HfO8TiZr2 (No. 115) by SevenNet-0 (machine-learned potential) => cell volume per atom 11.2 A^3/atom
Cl4HgZn, 2D slab, in-plane uniaxial ε = +1.5%, ⊥ shortest lattice translation by HSE06@PBE => calculated Eg^dir 3.857 eV
CoPt2RuSi8 (No. 10) by PET-OMat-S (machine-learned potential) => bulk modulus B 149 GPa
Pd3Ni3GeSi2 (P-6), -3% biaxial strain in the (0001) plane by DFT (PBEsol) => cell parameter a 5.965 angstrom, lattice parameter c 3.623 angstrom, density ρ 9.284 g cm⁻³, average distance from each atom to its closest neighbor 2.331 angstrom, min. Ni–1NN distance 2.280 angstrom, maximum first-shell bond length around nickel 2.333 angstrom
CoMnNiPt (No. 25), +1% biaxial strain in (100), no Poisson relaxation by DFT (PBEsol) => average distance from each atom to its closest neighbor 2.496 angstrom, min. Ni–1NN distance 2.530 angstrom, maximum first-shell bond length around nickel 2.689 angstrom
AsGa3P2 (No. 44) by DFT (PBEsol) => bulk modulus B 80 GPa
CoNi4Si10 (No. 166), at 9 gigapascals by LAK => cell volume per atom 12.4 A^3/atom
FeGe2Mn3O8 (No. 74) by r2SCAN meta-GGA => net spin moment 0.07 μB per atom
CoPd (No. 156) by DFT (PBE) => calculated band gap 0.00 eV [observed: Pd0.5Co0.5 (alloy): band gap 0 eV (metallic, no gap)]
beta-quartz silica, biaxially strained by -1.2% in the (0001) plane by PET-OMAD-S (machine-learned potential) => energy relative to the unstrained structure 1.687 meV/atom, average of the two in-plane principal stresses (tension taken as positive) -1.613 GPa
Co2PdNi3 (P3m1), -4.5% biaxial strain in the (0001) plane, other dimensions held by DFT-LDA => mean density of states in a window of roughly ±0.2 eV centred on EF 1.096 states/eV per atom, spin polarization P close to the Fermi level -67.12 %, maximum spin magnetic moment on a single atom 1.615 Bohr magnetons
ClF2NTi2 (No. 47), uniaxial [010] strain of -3% by DFT (PBEsol) => cell parameter a 3.037 angstrom, unit-cell parameter b 3.778 angstrom, lattice parameter c 6.741 angstrom, density ρ 3.934 g cm⁻³, average distance from each atom to its closest neighbor 2.036 angstrom, min. F–1NN distance 1.911 angstrom
BaNbO6SrZr (No. 216) by TPSS => mean density of states in a window of roughly ±0.2 eV centred on EF 0.205 states/eV per atom
B2 CoGa (No. 221) by revPBE => calculated band gap 0.00 eV
wurtzite AlN (P63mc), +1% biaxial strain in the (0001) plane by HSE06 hybrid DFT => calculated band gap 5.16 eV [observed: unstrained AlN (wurtzite, P63mc): band gap 6.2 eV (298 K)]
Mo2ReS8W, 2D slab, strained +2.4% along both in-plane axes by RPBE => workfunction 4.38 eV